{"compound": "Cr3CoNiGeC", "space_group": "F-43m, #216", "system": "(110) facet", "method": "r2SCAN", "surface energy [J/m²]": 2.27}
{"compound": "SiF4", "space_group": "I-43m, #217", "system": "(411) facet", "method": "r²SCAN+D4", "surface energy [J/m²]": 0.12}
{"compound": "Ge3N4", "space_group": "Cm, #8", "system": "(20-1) facet", "method": "r2SCAN", "remark": "may be polar", "surface energy [J/m²]": 0.59}
{"compound": "Ba6Bi2O11", "space_group": "P1, #1", "system": "(-112) facet", "method": "r2SCAN", "remark": "may be polar", "surface energy [J/m²]": 0.75}
{"compound": "Tl2RaGeTe4", "space_group": "I-42m, #121", "system": "(100) facet", "method": "r2SCAN", "surface energy [J/m²]": 0.23}
{"compound": "FeIr3", "space_group": "P63/mmc", "system": "(10-12) surface", "method": "r2SCAN", "surface energy [J/m²]": 2.64}
{"compound": "MgBeTe2", "space_group": "I-42d, #122", "system": "(102) facet", "method": "r²SCAN+rVV10", "surface energy [J/m²]": 0.48}
{"compound": "Mn4RhAl", "space_group": "Amm2", "system": "(010) surface", "method": "r2SCAN", "surface energy [J/m²]": 1.77}
{"compound": "O3-type NaCrS2", "system": "(10-17) facet", "method": "r2SCAN", "surface energy [J/m²]": 0.63}
{"compound": "half-Heusler LiMgAs", "system": "(211) facet", "method": "r2SCAN", "surface energy [J/m²]": 0.93}
{"compound": "Sb8Se3S9", "space_group": "P-1", "system": "(01-2) surface", "method": "r²SCAN+rVV10", "surface energy [J/m²]": 0.30}
{"compound": "S", "space_group": "R-3", "system": "(11-20) surface", "method": "r²SCAN+rVV10", "surface energy [J/m²]": 0.18}
{"compound": "CoNiB", "space_group": "P4/mbm, #127", "system": "(001) facet", "method": "r2SCAN", "surface energy [J/m²]": 2.77}
{"compound": "Fe3Ge", "space_group": "I4/mmm, #139", "system": "(100) facet", "method": "r²SCAN+rVV10", "surface energy [J/m²]": 2.19}
{"compound": "beta-CuGaO2", "system": "(100) facet", "method": "r²SCAN+U+rVV10", "surface energy [J/m²]": 1.28}
{"compound": "Be5P3", "space_group": "I-4m2, #119", "system": "(101) facet", "method": "r²SCAN+rVV10", "surface energy [J/m²]": 0.35}
{"compound": "ordered K0.5Li1.5S", "space_group": "P-3m1, #164", "system": "(01-12) facet", "method": "r2SCAN", "surface energy [J/m²]": 0.46}
{"compound": "Co3Ni4Pt", "space_group": "P-6m2, #187", "system": "(10-10) facet", "method": "r2SCAN", "surface energy [J/m²]": 2.14}
{"compound": "FeMoCl6", "space_group": "P-31m, #162", "system": "(11-21) facet", "method": "r²SCAN+U+rVV10", "remark": "may be polar", "surface energy [J/m²]": 0.34}
{"compound": "InSn2Sb", "space_group": "Pmmn, #59", "system": "(101) facet", "method": "r²SCAN+rVV10", "surface energy [J/m²]": 0.69}
{"compound": "Ti3Mn2Si3", "space_group": "P6_3/mcm, #193", "system": "(10-10) facet", "method": "r2SCAN", "surface energy [J/m²]": 2.28}
{"compound": "Fe7B3", "space_group": "P6_3mc, #186", "system": "(0001) facet", "method": "PBEsol", "surface energy [J/m²]": 3.00}
{"compound": "YFeC2", "space_group": "Amm2", "system": "(111) surface", "method": "r2SCAN", "surface energy [J/m²]": 1.60}
{"compound": "Zr2AlN MAX phase", "system": "(10-11) facet", "method": "r2SCAN", "surface energy [J/m²]": 1.74}